We ran one-shot HSE06 on r2SCAN+rVV10 orbitals and geometries on a free-standing (101) film of 6 cation layers cut from polar orthorhombic (Pmn21) HfO2 (indexed on a 3.4 × 5.1 × 3.8 Å cell, with 1 × (F⁻ added on the positive face and O replaced by F on the negative face) per 26 Å² cell) (remark: not checked against measurements; includes the effect of the field from its faces' net charge; it may have no barrier to the lower form; only metastable) and found that its slab excess energy over the bulk crystal and isolated HF and H2O at 0 K, divided by the combined area of both faces is 1.148 J/m2 and its E_form referenced to monoclinic P21/c bulk and free molecular HF and H2O at 0 K is 448.4 meV per cation.
When a substrate-free Hf0.5Zr0.5O2 film with a thickness of 8 cation layers, cut parallel to the (101) plane of the polar Pca21 crystal (polar axis c, Hf and Zr in alternate planes, at -1.5% biaxial strain, bare, faces named by its polarization as cut) is calculated with LDA on r2SCAN+rVV10 geometries (remark: not checked against measurements; the film left that phase as it relaxed, and what it became depends on the search), the (E_slab − N·E_bulk)/(2A), with E_bulk at the same strain as the slab is 2.119 J/m2, the total energy referenced to the zero-strain bulk monoclinic phase (space group P21/c) is 631.7 meV per cation and the vacuum level on the side the polarization points toward minus that on the opposite side is 0.18 eV.